{"compound": "W vacancy near the amorphous HfO2/monolayer WS2 interface", "system": "3.1 Å into the monolayer WS2 from interface 2, at a site bonded to 6 S", "method": "HSE06+D3(BJ)", "remark": "one site in one model; a metastable level; the carrier is trapped on other atoms nearby; not converged with the cell's size; this method missed its lab check", "transition level above valence band of monolayer WS2 (+1/0) [eV]": 0.70, "transition level below conduction band of monolayer WS2 (+1/0) [eV]": 1.36, "transition level above valence band of amorphous HfO2 (+1/0) [eV]": 2.06, "transition level below conduction band of amorphous HfO2 (+1/0) [eV]": 3.50}